Computed values

bare Ir(111) surface, reaction Ni(CO)4 → Ni(CO)3* + CO* (dissociative adsorption), 1.02 nm² cell | r2SCAN+rVV10 | Bader partial charge of the reacting nickel atom at the transition state: 0.51 e | Bader partial charge of the reacting carbon atom at the transition state: 0.99 e
NiSi(010) without adsorbates, in the Pnma convention that takes b as the shortest axis, reaction [C4H9S]* + HfCl4 → Cl* + [C4H9S]HfCl3* at a full inhibitor layer of butanethiol (bound by BuSH → C4H9S* + H*; 4.4 per nm²), 1.13 nm² cell | r2SCAN+rVV10 (remark: the slab has a lower form) | atoms-in-molecules (AIM) charge of the reacting Ni atom at the transition state: -0.42 e | atoms-in-molecules (AIM) charge of the reacting S atom at the transition state: -0.55 e | atoms-in-molecules (AIM) charge of the reacting Hf atom at the transition state: 2.40 e | atoms-in-molecules (AIM) charge of the reacting Cl atom at the transition state: -0.62 e
bare NiAl(110) surface, reaction RuCp2 → C10H9Ru* + H* (by C-H scission; RuCp2 = bis(cyclopentadienyl)ruthenium), 0.92 nm² cell | r2SCAN+rVV10 | atoms-in-molecules (AIM) charge of the reacting Ni atom at the transition state: -1.16 e | atoms-in-molecules (AIM) charge of the reacting Al atom at the transition state: 1.62 e | atoms-in-molecules (AIM) charge of the reacting C atom at the transition state: -0.36 e | atoms-in-molecules (AIM) charge of the reacting H atom at the transition state: -0.16 e